According to B3LYP-D4/C-PCM, the first transition state in the aqueous cleavage of the In-O bond of In(OH)2(H2O)-OSi(OH)3 (a cluster model of a silicate of In) by H2O2 (keeping its O-O bond) (3 further explicit waters, etchant at 1 mol/L, a path on which the metal first binds the new group; at this point: In-O forms) has an indium–oxygen separation along the bond to the leaving group of 2.105 angstrom, a modulus of the imaginary frequency ωi of 81 cm-1, an internuclear distance of the nascent In–O bond of 3.054 angstrom and an angle between the forming bond and the leaving-group bond of 69 degrees.